First-principles data

PBEsol on HSE06 bands with spin–orbit coupling run on trigonal PbCdSSe (#156) finished: electron mobility (directional average, 300 K) = 101.4 cm²/Vs, μe in the basal plane at 300 K = 142.4 cm²/Vs, electron mobility along the c axis at 300 K = 19.45 cm²/Vs
r2SCAN+rVV10 run on monoclinic CaMnCl6 (#5) finished: electron effective mass = 1.66 m₀
r2SCAN run on orthorhombic LiNO2 (#38) finished: density = 1.822 g/cm3, nearest-neighbor distance averaged over all atoms = 1.455 Å, a = 2.925 Å, cell parameter along the b axis = 4.937 Å, c lattice constant = 6.683 Å, avg. NN distance at the Li site (10 neighbors) = 2.578 Å
rVV10 run on ZrSnPt3Se10 (P3m1) finished: K0 = 46 GPa
HSE06+D3(BJ) run on monoclinic Y3AlHf2N4 (#8) finished: density of electronic states g(E) within roughly 0.4 eV on either side of the Fermi level = 0.313 states/eV per atom, mixing energy relative to Al2HfN2 and Y2HfN2 in the R-3m structure = 27.97 meV per atom
r2SCAN-L run on trigonal V2Fe (#164), pressure: 2.5 GPa finished: calculated band gap Eg = 0.00 eV
PBEsol run on cubic MgPdF6 (#225) finished: isotropic shear modulus μ (Hill approximation) = 34.47 GPa, modulus of elasticity (Hill average) = 90.33 GPa, elastic constant C11 = 185.4 GPa, elastic constant C12 = 26.39 GPa, elastic constant C44 = 18.15 GPa
SevenNet-0 (machine-learned potential) run on cubic La7Al (#225) (remark: without LO-TO splitting) finished: highest Γ-point phonon frequency = 102 cm^-1
PBEsol run on BaAu3B2 (P6/mmm) finished: K0 = 138 GPa
HISS run on tetragonal ScPdGa5 (#123) finished: density of electronic states g(E) within roughly 0.2 eV on either side of the Fermi level = 0.308 states/eV per atom
LDA run on orthorhombic PbMg3SeTe3 (#25) finished: orientationally averaged effective hole mass (harmonic average) = 0.712 m₀
r2SCAN+D3(BJ) run on monoclinic TaSn3Se8 (#10) finished: density = 6.290 g/cm3, nearest-neighbor distance averaged over all atoms = 2.656 Å, a = 6.684 Å, cell parameter along the b axis = 3.756 Å, c lattice constant = 12.29 Å, ∠(a, c) of the conventional cell = 90.28 °